Formula & Case & Functional & Remark & Stable charge state q for E$_{F}$ = E$_{V}$ (Si) [e] & q at E$_{F}$ = E$_{CBM}$ of Si [e] \\
\hline
N on the Si site near the interface of Si$_{4}$O$_{5}$N$_{2}$ on Si(001) & 7.3 Å deep in Si, measured from interface 1 & TASK & one site in one model; shallow levels aren't counted & 0.00 & -1 \\